| compound | system | method | remark | Hill bulk modulus [GPa] | Hill shear modulus [GPa] |
|---|---|---|---|---|---|
| orthorhombic Pca2_1 ZrO2:Sr (3.12% of cation sites) with compensating vacancies on 1.56% and additional uncompensated vacancies on 1.56% of the O sites | fully relaxed Zr31SrO62 supercell, one special quasi-random structure | r2SCAN | not checked against measurements | 194 | 97 |